Calculated properties

[r²SCAN+rVV10] hydrogen-passivated Si(100)-2×1 surface with one H bonded to each dimer Si atom, reaction Si-H* + Ti(C5Me5)(OMe)3 → Si-Ti(C5Me5)(OMe)2* + MeOH (ligand exchange on a hydrogen-ended surface), 1.18 nm² cell (remark: the saddle may be that of another motion): change in outward dipole moment per cell from the initial surface to the transition state = 0.94 e Å, Hirshfeld (stockholder) charge of the reacting Si atom in the transition structure = -0.09 e, Hirshfeld (stockholder) charge of the reacting H atom in the transition structure = 0.08 e, Hirshfeld (stockholder) charge of the reacting Ti atom in the transition structure = 0.86 e, Hirshfeld (stockholder) charge of the reacting O atom in the transition structure = -0.19 e
[rev-vdW-DF2] a 3-atom Nb cluster on monolayer MoSe2, unreacted with the surface (remark: the same calculation in r2SCAN+rVV10 missed its lab check; the program warned about an electronic state; the heaped form may be barely stable, or a saddle): flat-lying to heaped or upright conversion energy = 1.24 eV
[DD-RSH-CAM] YAl3N4 (Cm), K on Al's site, an ordered alloy, on the 2a site with 4 N neighbours at a mean 1.95 Å: ZPL of the conduction-band-to-defect transition (initial charge state -1) = 2.19 eV, Franck–Condon shift for electron capture at charge -1 = 0.92 eV, ⟨ħω⟩ (e⁻ capture, initial q = -1) = 62 meV, lower bound on the HR factor for electron capture at charge -1 = 14.8, classical electron capture barrier for charge state -1 = 0.44 eV, luminescence band maximum for radiative capture of an electron by the defect with charge -1 = 1.27 eV
[r²SCAN ΔSCF] amorphous 3:2:1 indium-gallium-zinc oxide, O atom (neighbours Ga at 1.86 Å (which has 4 O), Ga at 1.93 Å (5 O), In at 2.28 Å (6 O), In at 2.37 Å (6 O)), defect-free, quenched sample 8 (remark: not checked against measurements; a learned potential made the glass): O 1s core-level binding energy shift relative to the O average in the defect-free film = 0.42 eV
[r²SCAN] monoclinic Ga2O3, point defect P(O), on the O site with 3 Ga neighbours at a mean 1.91 Å, net spin 0 μB at charge +3 and 1 μB at charge +2, in a metastable form at charge +3 (remark: it has rearranged away from the named sites; one charge is never the lowest (negative U); the host also self-traps holes; from an extrapolated curve; such barriers missed their lab check, and real ones can be far lower): Marcus barrier for hole capture in charge state +2 = 0.01 eV
[PBE0-D3(BJ)/SMD//B3LYP-D4] the aqueous cleavage of the Ge-O bond of Ge(OGeH3)(OH)2-OGeH3 (a cluster model of GeO2) by H2O2 (keeping its O-O bond), 3 further explicit waters, etchant at 1 mol/L, associative path (remark: this method missed its lab check): relative free energy of the product complex (PC) at 25 °C, with the sum of the isolated reactants set to zero = 28.9 kJ mol⁻¹
[ωB97M-V//ωB97X-D3(BJ)] oxygen-transfer redox reaction Rh(CH2CHCH2)(CO)2(g) + N2O(g) → RhO(CH2CHCH2)(CO)2(g) + N2(g) (remark: this method missed its lab check on activation energies; part of the path wasn't followed, so the barrier may be higher; a far lower saddle may exist): enthalpy of the singlet transition state relative to the separated reactants at 298 K = 183.0 kJ mol⁻¹
[transition-state theory with Eckart tunneling on r²SCAN-D4//ωB97X-D3(BJ)] gas-phase silylation Cu(iPr-amd) + SiHCl3 → Cu(SiCl3) + HiPr-amd, HiPr-amd: N,N'-diisopropylacetamidine, iPr-amd: N,N'-diisopropylacetamidinate (remark: not checked against measurements; overstated, as the saddle lies below the reactants; the pair may be trapped as a complex): decadic logarithm of the reaction rate constant in cm³ per molecule per second at 100 °C in the high-pressure limit = -9.6, decadic logarithm of the reaction rate constant in cm³ per molecule per second at 200 °C in the high-pressure limit = -9.6, decadic logarithm of the reaction rate constant in cm³ per molecule per second at 300 °C in the high-pressure limit = -9.8, decadic logarithm of the reaction rate constant in cm³ per molecule per second at 400 °C in the high-pressure limit = -10.4
[HSE06 on r²SCAN+rVV10 geometries] antipolar orthorhombic Pbca Hf0.5Zr0.5O2 with a gadolinium cation fraction of 12.5% and a compensating oxygen-vacancy concentration of 3.12% of O sites, clamped to the polar phase's (111) plane at -2% biaxial strain, in its own lowest orientation, one quasi-random Hf14Zr14Gd4O62 cell (remark: not checked against measurements; 4f levels left out): highest occupied state relative to that of the polar Pca2_1 film (anion alignment) = -0.06 eV, CBM relative to the polar Pca21 film's CBM, anion-aligned = 0.06 eV
[r²SCAN-D4/SMD//B3LYP-D4] the aqueous cleavage of the Ge-Si bond of GeH(SiH3)(OH)-SiH3 (a cluster model of SiGe) by water (helped by NH3), 3 further explicit waters, etchant at 1 mol/L, associative path (remark: this method missed its lab check; the change with temperature is unreliable; ωB97M-V's barriers for Ge and SiGe are far above those from measured etch rates): common logarithm of the transition-state theory (TST) rate per bond per second in 1 molar etchant at 80 °C = -6.4
[TASK on r²SCAN+rVV10 geometries] antimony-doped 2H-MoTe2 (P63/mmc) at a doping level of 2.6×10²⁰ atoms/cm³ (1% Te-site substitution), bulk layered crystal, periodic array of neutral dopants, at the undoped r2SCAN+rVV10 lattice, no spin-orbit coupling (remark: not checked against measurements): host-core-aligned shift of the valence band maximum (VBM) with doping = 0.037 eV, unfolded spectral weight of the valence band maximum = 94 %, projection of the VBM state onto Sb = 2.8 %, conduction-band shift ΔEc relative to the undoped crystal, aligned at the host cores = 0.010 eV, unfolded spectral weight of the conduction band minimum = 99 %, fraction of the conduction band edge state on antimony = 0.1 %
[HISS] H-containing P_Si complex near the SiO2/Si(001) interface (model no. 3), 7.7 Å into the Si from interface 1 (remark: one site in one model; the passivant doesn't stay bonded at the defect; not checked against measurements): hydrogen binding energy (positive when bound, relative to the free atom) for a charge-conserving reaction at q = 0 = 1.60 eV, binding energy relative to an isolated H atom with the Fermi level at Si midgap (positive = bound) = 0.92 eV, binding energy Eb with respect to a free H atom (EF at the Si CBM, Eb > 0 if bound) = 1.60 eV
[r²SCAN molecular dynamics] initially bare Al(111), then modified (added O: 1.2 per nm²), recoil ejection of AlO from the surface, kick along the outward normal to the group AlO as a whole with ligands that it shared with its neighbours, which has 9 Al-Al and 2 O-Al bonds to the surface and whose Al lies 0.76 Å below the highest atom, 0.83 nm² cell at 0 K, one trajectory after a recoil of 11.1 eV: AlO height at 65.92 fs relative to its initial position = 3.53 angstrom, AlO height at 79.43 fs relative to its initial position = 4.01 angstrom, AlO height at 97.04 fs relative to its initial position = 4.55 angstrom, AlO height at 114.08 fs relative to its initial position = 5.03 angstrom
[r²SCAN molecular dynamics] Mo(110), with half a layer of O in threefold hollows (2×1), one impact of a neutral 15 eV Ar atom, incident along the normal, aimed at a point 0.1 Å from the middle of the widest gap between the top atoms, on a line that passes 1.57 Å from Mo 0.1 Å below the top and 1.60 Å from Mo 0.1 Å below the top, slab at 0 K, depths below the host's highest atom, negative above it (remark: one trajectory, not a mean): instantaneous slab kinetic energy (t = 183.1 fs) = 6.86 eV
[HSE06+D3(BJ)//r²SCAN+rVV10] supported Ag_2 cluster on NH2- and NH-covered β-Si3N4(10-10) (4.5 and 4.5 per nm², respectively), lowest form found, unreacted with the surface (remark: the same calculation in r2SCAN+rVV10 missed its lab check; may include a change of the surface itself): binding energy per atom relative to isolated adatoms (positive = bound) = 1.06 eV, detachment energy of one atom to an isolated adatom = 2.12 eV, Eb = (E_slab + n E_atom − E_cluster/slab)/n = 1.66 eV
[r²SCAN on HSE06 geometries] C (Fd-3m), In on C's site, charge +1, spin 1, about C3v symmetry, nucleus: C with 4 C at 1.52 to 1.54 Å, 3.67 Å from the atom with the most spin, mean of 6 alike (remark: in a test radical the isotropic part was over 25% off the all-electron value): isotropic ¹³C hyperfine coupling constant = 3.06 MHz, axial component b of the carbon-13 hyperfine tensor (A∥ = a + 2b) = 1.06 MHz
[r²SCAN] amorphous Ga-Zn oxide (Ga:Zn = 1:1), Zn atom (bonded to 4 O; 3.20 Å from the defect) at interstitial H (charge +1; as a hydroxyl; nearest metals Ga at 2.4 Å, Zn at 2.6 Å, Zn at 2.6 Å, Ga at 2.6 Å and Zn at 2.7 Å) (remark: not checked against measurements; a learned potential made the glass; without the cell's charged background, about 0.2 eV higher per unit of positive charge; with the core hole its sign may differ): initial-state chemical shift of the Zn 1s binding energy from its mean in the defect-free film = -0.11 eV, Zn 1s binding energy shift in the initial-state approximation, relative to the same atom without the defect = 0.17 eV
[HSE06] cubic MgO (Fm-3m), Ti(Mg)–Sc(Mg) complex, charge 0, spin 3/2, about C2v symmetry, nucleus: O with 5 Mg at 2.07 to 2.11 Å and 1 Ti at 2.23 Å, 2.23 Å from the atom with the most spin, mean of 2 alike: smallest-magnitude principal value of the ¹⁷O hyperfine tensor = -0.15 MHz, intermediate-magnitude principal value of the ¹⁷O hyperfine tensor = 0.68 MHz, principal component of A(¹⁷O) with the largest absolute value = 2.00 MHz, core spin-polarisation contribution to A_iso(¹⁷O) = 0.43 MHz
[HSE06] cubic ordered Mg0.75Cd0.25Te (P-43m), point defect Sb(Te), an ordered alloy (remark: not checked against measurements): photoluminescence linewidth at 300 K for recombination of a conduction-band electron with the defect in charge state 0 = 0.36 eV
[PBEsol] W-on-Si substitutional defect at the Σ9 (221)/[1-10] symmetric tilt GB in CoSi2 (fluorite structure), one solute atom per 1.27 nm² (remark: not checked against measurements; the solute relaxes over 1 Å off that site): impurity segregation energy at the most favourable site with respect to a substitutional lattice site in bulk CoSi2 (negative = exothermic) = -1.06 eV
[RPBE] interphase-boundary diffusion of Y along coincidence-matched Rh(111)/O-terminated α-quartz SiO2(0001), matched at 13:4 surface cells, rotated by 13.9°, SiO2 strained by -1.5% and -1.5% (remark: the same calculation in r2SCAN missed its lab check; an idealized interface): Q ∥ [-101] (incl. any defect formation) = 3.38 eV, Q ∥ [1-21] (incl. any defect formation) = 3.38 eV
[r²SCAN] tetragonal RuO2 (P42/mnm), point defect He(i), under 1 bar of He, if no compound forms (remark: not checked against measurements; run without spin, though r2SCAN would give the crystal moments): log10 of the helium solubility (atoms per host atom) at 100 °C = -36.4, log10 of the helium solubility (atoms per host atom) at 400 °C = -23.0, log10 of the helium solubility (atoms per host atom) at 800 °C = -16.8
[r²SCAN+rVV10] GaN(10-10), with one F on each top Ga and one H on each top N, etch step *Ga + *NH + HF(g) + NH3(g) → *Ga-F + *NH-H + NH3(g) (HF splitting its H-F bond over Ga and NH, with NH3 as the proton's relay), 0.99 nm² cell (remark: the saddle covers only a later part of the step): computed thin-slab band gap including surface states at the transition state = 2.89 eV
[r²SCAN] Mo3Al (Pm-3n), Bi on Mo's site (remark: not checked against measurements): heat of solution of bismuth (references: bulk Bi and bulk Mo) = 4.16 eV
[HSE06] Al2O3-covered, arsenic-terminated In0.5Ga0.5As(001), As atom (bonded to 1 Ga at 2.42 Å, 1 Al at 2.57 Å and 1 In at 2.69 Å; 4.2 Å from the defect's centre; 0.6 Å into the In0.5Ga0.5As from the interface) at an As dangling bond (backed by one As, one Ga and one In) with O in place of the As (charge -2; 1.6 Å into the In0.5Ga0.5As from the interface) in a stack (remark: one small model of the interface; the alloy is an ordered stand-in; includes a wider rearrangement of the stack): As IAO charge (ground state) = -0.36 e
[LAK on r²SCAN geometries] non-crystalline In-Ga oxide of metal composition In:Ga = 2:1, O atom (bonded to 2 In and 1 Ga; 3.35 Å from the defect) at an O vacancy with one H 2.6 Å away (charge -1; as H on metal; the missing O was bonded to 3 In and 1 Ga; the metals nearest to the vacant site are In at 1.7 Å, Ga at 2.2 Å, In at 2.2 Å, Ga at 2.5 Å and Ga at 3.5 Å) (remark: such values missed their lab check; a learned potential made the glass; metals trap two of the electrons, and in HSE06 such forms are almost never as stable as charge +1): ¹⁷O NMR quadrupolar coupling parameter C_Q = 4.30 MHz
[rev-vdW-DF2//r²SCAN+rVV10] 21.7 O per nm² adsorbed on fully Cl-capped Ge(111) (one Cl on every topmost Ge), reaction 1/2 O2(g) → O(surface), 1.25 nm² cell (remark: r2SCAN+rVV10 missed its lab check on metals; a rebuilt layer, which a real surface needn't reach): coverage-averaged reaction energy, 0 → this coverage = -2.37 eV, mean ΔE_rxn from 14.4 nm⁻² up to this coverage = -2.56 eV
[r²SCAN-D4//ωB97X-D3(BJ)] gas-phase protolysis Ir(EtCp)(CO)2 + HCOOH → Ir(HCOO)(CO)2 + EtCpH, EtCpH: 1-ethylcyclopentadiene (remark: the same calculation in ωB97M-V missed its lab check on activation energies; part of the path wasn't followed, so the barrier may be higher): enthalpy of the singlet transition state relative to the separated reactants at 298 K = 57.6 kJ mol⁻¹
[r²SCAN] hexagonal TaN (P-62m), mode I cleavage on (11-20), ε-phase structure, cut between atomic planes 1.58 Å apart, with N outermost on one side and Ta on the other (remark: r2SCAN probably overstates the clean faces' magnetism): max. atomic magnetic moment (rigid opening displacement δ = 1.05 Å) = 0.15 Bohr magnetons, max. atomic magnetic moment (rigid opening displacement δ = 1.4 Å) = 0.37 Bohr magnetons, max. atomic magnetic moment (rigid opening displacement δ = 1.9 Å) = 0.52 Bohr magnetons, max. atomic magnetic moment (rigid opening displacement δ = 2.6 Å) = 0.50 Bohr magnetons, max. atomic magnetic moment (rigid opening displacement δ = 3.6 Å) = 0.49 Bohr magnetons, largest magnetic moment on any atom after complete rigid separation = 0.45 Bohr magnetons
[r²SCAN] amorphous 2:3:1 indium-gallium-zinc oxide, O atom (neighbours Zn at 1.93 Å (which has 4 O), In at 2.10 Å (5 O), In at 2.16 Å (5 O); 2.26 Å from the defect) at an O vacancy holding one H (charge +1; as H on metal; the missing O was bonded to 2 In and 1 Ga; nearest metals Ga at 1.9 Å, In at 1.9 Å, In at 2.5 Å, Ga at 2.9 Å and Zn at 3.0 Å) (remark: such values missed their lab check; a learned potential made the glass): ¹⁷O NMR quadrupolar coupling parameter C_Q = 3.12 MHz, asymmetry ηQ of the quadrupole coupling tensor = 0.68
[rev-vdW-DF2] hydroxylated m-HfO2(-111) with 2.3 terminal and 2.3 bridging OH groups per nm², band of the bend of OH bonded to two Hf (the highest in wavenumber of 5 such; one mode per cell) at the reacting site before the step O-H* + RuCp2 → O-Ru(C5H5)* + CpH, 1.3 nm² cell (remark: not checked against measurements): infrared intensity I⊥ (per cell, field perpendicular to the surface plane) = 0.3 km/mol
[PW6B95-D3(BJ)//ωB97X-D3(BJ)] protolytic elimination of CH4 from Ti(CH3)Cl3 + HCOOH to form Ti(HCOO)Cl3 in the gas phase (remark: the same calculation in ωB97M-V missed its lab check on activation energies): enthalpy of the singlet transition state relative to the separated reactants at 298 K = 25.4 kJ mol⁻¹